Simulation summary

Within r²SCAN, Pt6La5 (Cmmm, No. 65) is found to have an energy of the top of the occupied d states of -0.32 eV.